Crystal  Space group  System  Functional  Remark  Result
β-Si3N4(0001) with mixed OH/NH termination (6.0 and 6.0 groups per nm², respectively)  -  reaction MoF6 → MoF5* + F* (opening one of the surface's Si-N bonds), cell footprint 1.50 nm², gas pressure set to 10 Pa  transition-state theory on optB88-vdW//r2SCAN+rVV10  r2SCAN+rVV10 missed its lab check on sticking probabilities; a lower path may exist; includes a surface proton's move; other bonds change too; the slab has a lower form; with estimated vibrations  log10 of the rate constant of the reaction from the adsorbed state in s⁻¹ (250 °C) -13.5
dried non-crystalline SiO2 with strained, surface-exposed Si and free OH at an areal density of 1.4 nm⁻²  -  surface Si atom (bonded to 3 O, and to Co of the adsorbate; 1.1 Å below the adsorbate-free surface's top heavy atom) beside reacted CoCp(CO)2 (inserted into a surface Si-O bond), adsorbed at an areal density of 0.69/nm²  r2SCAN+rVV10  one small patch, and a learned potential made the glass; the surface is metastable, as it has a lower form; other products may be lower  shortest bond length Si-O 1.65 Å; longest bond length Si-O 1.68 Å; bond length Si-Co (to the adsorbate) 2.22 Å
P substituting for Ni at the Σ5 (210)[001] symmetric tilt grain boundary in CsCl-type NiAl  -  1.36 solute atoms per nm²  DFT (PBEsol)  not checked against measurements  segregation energy from the same sort of site in bulk NiAl (negative if bound) (most stable site) -1.38 eV
amorphous InGaZnO_x (In/Ga/Zn molar ratio 10/1/1)  -  O atom (bonded to 4 In; 3.22 Å from the defect) at an O vacancy holding one H (charge +1; as H on metal; the missing O was bonded to 3 In; nearest metals In at 1.9 Å, In at 2.2 Å, In at 2.8 Å, In at 3.3 Å and In at 3.6 Å)  LAK on r2SCAN geometries  such values missed their lab check; a learned potential made the glass  quadrupole coupling C_Q of ¹⁷O -2.49 MHz
near-interface N vacancy in Si3N4/Si(001)  -  interface 1, depth 2.4 Å into a-Si3N4, 3 silicon neighbors  TASK  one site in one model; one charge is only metastable; the same calculation in HSE06 missed its lab check  transition level above valence band of Si (0/-1) -0.20 eV
3C-SiC (F-43m) with Bi on 6.25% of the Si sites (3.0×10²¹ cm⁻³)  -  periodic array of neutral dopants, at the undoped r2SCAN lattice, no spin-orbit coupling  r2SCAN meta-GGA  the same calculation in HSE06 missed its lab check  optical effective mass (undoped host with as many electrons in rigid bands) 0.413 m_e; unscreened plasma energy (undoped host with as many electrons in rigid bands) 3.18 eV
S segregant at the Σ11 (113)[1-10] STGB in fcc Rh  -  Γ = 1/0.84 atoms/nm²  r2SCAN meta-GGA  not checked against measurements  free-surface segregation energy from a substitutional site in bulk Rh (negative if bound) (solute at its most stable site on either fracture surface) -3.72 eV
gaseous CuCl⁺  -  doublet, cation of: copper monochloride  ωB97X-D3(BJ)  -  Hirshfeld charge on the Cu atom 0.82 e; Hirshfeld charge on the Cl atom 0.18 e; Hirshfeld spin population on the Cu atom 0.23; Hirshfeld spin population on the Cl atom 0.77
polar orthorhombic Hf0.5Zr0.5O2 (space group 29) with cation-site Sc at 12.5% and compensating O vacancies on 3.12% of the O sublattice  -  (111) film, 0% epitaxial strain, one Hf14Zr14Sc4O62 SQS supercell  DFT (PBEsol)  not checked against measurements  mean static permittivity (at fixed strain) 29.0; static permittivity normal to the film (at fixed strain) 28.2; mean optical permittivity 5.23; static permittivity along the long axis a (at fixed strain) 21.5; static permittivity along b (at fixed strain) 26.8; static permittivity along the polar axis c (at fixed strain) 38.7
amorphous Ga-Zn oxide (Ga:Zn = 1:5)  -  O atom (bonded to 4 Zn; 3.99 Å from the defect) at interstitial H (charge -1; as a hydroxyl; nearest metals Zn at 2.4 Å, Zn at 2.4 Å, Zn at 2.6 Å, Zn at 2.6 Å and Zn at 3.3 Å)  r2SCAN meta-GGA  such values missed their lab check; a learned potential made the glass; it may ionize in a larger cell; metals trap two of the electrons, and in HSE06 such forms are almost never as stable as charge +1; includes a lasting rearrangement of the glass  quadrupole coupling C_Q of ¹⁷O 2.87 MHz; field-gradient asymmetry η 0.49
MoP (molybdenum monophosphide)  No. 187  unsupported Ø 0.59 nm nanowire with [0001] axial orientation, made, 6 atoms per unit cell, composition Mo3P3  r2SCAN meta-GGA  this method missed its lab check on elements' work functions  work function 4.15 eV
bare (0001) face of cobalt  -  inhibitor layer of butanal (bound by butanal → C4H7O* + ½ H2), A = 1.47 nm² per cell  RPBE//r2SCAN+rVV10  r2SCAN+rVV10 missed its lab check on layers' densities and losses  reaction energy per added molecule (from 4.1 to 4.8 per nm²) 0.53 eV; reaction energy per added molecule (from 4.8 to 5.4 per nm²) 1.16 eV; reaction energy per added molecule (from 5.4 to 6.1 per nm²) 2.37 eV; reaction energy per added molecule (from 6.1 to 6.8 per nm²) 4.11 eV
decomposition of surface-bound SiF4 to surface-bound SiF3 and fluorine adatom on Ir(111)  -  -  harmonic transition-state theory on optB88-vdW//rev-vdW-DF2  the same calculation in rev-vdW-DF2 missed its lab check on barriers  log10 of the forward rate constant in s⁻¹ (200 °C) 1.3; log10 of the forward rate constant in s⁻¹ (300 °C) 3.1; log10 of the forward rate constant in s⁻¹ (400 °C) 4.4; log10 of the backward rate constant in s⁻¹ (300 °C, per site at unit coverages) 7.9; log10 of the reaction probability per collision from the gas (300 °C) -9.3
HfZrO4  Pc  H migration by the interstitial mechanism, an ordered alloy, path: the lowest for long-range travel within one plane, charge +1  r2SCAN meta-GGA  a rival form or path lies close; not checked against measurements  migration volume (positive if pressure raises the barrier) 0.6 Å³; slope of the migration barrier with tensile biaxial strain in the (001) plane -44 meV/%; slope of the migration barrier with tensile strain under uniaxial stress along [100] -21 meV/%
cuprite (red copper oxide)  -  defect pair of a H interstitial and an O monovacancy, charge +1, D2d but nearly Td symmetry, local vibrational mode: the highest of 2, 2-fold degenerate  PBEsol at r2SCAN's lattice  the H fills the vacancy  harmonic wavenumber (72-site cell, one k-point) 1280 cm-1
mono-F-terminated Si(100)-(2×1) (one F bonded to each dimer atom)  -  etch step (*Si)2(*SiF)SiF → the surface without it + SiF2(g) (SiF2 leaving, with its neighbour's F), surface area of 1.18 nm² per cell  r2SCAN+rVV10  the saddle covers only part of the step  zero-point correction to the activation barrier -0.04 eV
baddeleyite-type hafnium(IV) oxide  -  Ir atom occupying a Hf lattice site, charge -1, atom: O with 3 Hf at 2.06 to 2.11 Å, 2.9 Å from the defect  PBEsol ΔSCF on r2SCAN geometries  such values missed their lab check  core-level O 1s binding-energy shift (relative to the same site in the perfect crystal) -0.92 eV; core-level O 1s binding-energy shift (relative to the mean over O's sites in the perfect crystal) -0.68 eV
Al3Zr  I4/mmm  Zr on Al's site, the 4c Al site, D023 structure  LAK + defect scattering theory  not checked against measurements  residual resistivity in the dilute limit (averaged over directions) 46.5 μΩ cm per at.%
bare (111) face of copper  -  RuO4 adsorbed on a full inhibitor layer of butylamine (bound by BuNH2 → C4H10N* + ½ H2; 6.1 per nm²), less one molecule per cell,, A = 1.48 nm² per cell  transition-state theory on rev-vdW-DF2//r2SCAN+rVV10  not checked against measurements; with estimated vibrations  Arrhenius activation energy of molecular desorption (250 °C) 2.61 eV; log10 of the rate constant of molecular desorption in s⁻¹ (150 °C) -14.0; log10 of the rate constant of molecular desorption in s⁻¹ (250 °C) -8.1; log10 of the rate constant of molecular desorption in s⁻¹ (350 °C) -4.1
amorphous InGaZnO_x (In/Ga/Zn molar ratio 1/2/1)  -  Ga atom (bonded to 5 O; 3.81 Å from the defect) at interstitial H (charge -1; as H on metal; nearest metals Ga at 1.6 Å, Zn at 2.1 Å, Ga at 2.7 Å, Ga at 3.1 Å and Ga at 3.2 Å)  r2SCAN meta-GGA  such values missed their lab check; a learned potential made the glass; usually not the lowest form at this charge; includes a lasting rearrangement of the glass  quadrupole coupling C_Q of ⁷¹Ga -8.9 MHz; field-gradient asymmetry η 0.62
wurtzite AlN  P63mc  Ba on Al's site, charge -1, no free-carrier scattering, averaged over directions  HSE06 (partly with r2SCAN force constants) + T-matrix and Boltzmann transport  the same calculation in r2SCAN missed its lab check on dopants that give free carriers; the defect's scattering is probably a little low; from a small supercell, whose images affect the defect strongly  lattice thermal conductivity at 300 K (1e17 defects/cm³) 336 W/(m K); lattice thermal conductivity at 300 K (1e18 defects/cm³) 314 W/(m K); lattice thermal conductivity at 300 K (1e19 defects/cm³) 237 W/(m K); lattice thermal conductivity at 300 K (1e20 defects/cm³) 99.8 W/(m K); lattice thermal conductivity at 300 K (1e21 defects/cm³) 25.2 W/(m K)
Sr + Lu system (two neutral atoms in free space)  -  lowest-energy electronic state found  scalar-relativistic r2SCAN  -  highest occupied orbital energy (0.35 Å apart) -2.67 eV; highest occupied orbital energy (0.4 Å apart) -3.29 eV; highest occupied orbital energy (0.45 Å apart) -4.05 eV; highest occupied orbital energy (0.5 Å apart) -4.00 eV; highest occupied orbital energy (0.6 Å apart) -4.10 eV; highest occupied orbital energy (0.7 Å apart) -4.17 eV
melt-quenched amorphous InGaZnO4 (quench rate 3 K/ps)  -  Zn atom (bonded to 4 O; 2.67 Å from the defect) at an O vacancy holding one H (charge +1; as H on metal; the missing O was bonded to 2 Ga and 1 Zn; nearest metals Ga at 1.8 Å, Ga at 2.0 Å, Zn at 2.7 Å, Zn at 2.9 Å and Zn at 3.2 Å)  r2SCAN meta-GGA  not checked against measurements; a learned potential made the glass; without the cell's charged background, about 0.2 eV higher per unit of positive charge; with the core hole its sign may differ  initial-state Zn 1s binding-energy shift (relative to its element's mean in the defect-free film) -0.12 eV; initial-state Zn 1s binding-energy shift (relative to the same atom without the defect) 0.26 eV
dissociation of adsorbed Al(C2H5)Cl into adsorbed Al(C2H5) and Cl on the Al/Co-terminated CoAl(110) surface  -  -  r2SCAN+rVV10//rev-vdW-DF2  the same calculation in rev-vdW-DF2 missed its lab check; the slab's lower magnetic state isn't used  activation barrier from the adsorbed reactant 0.13 eV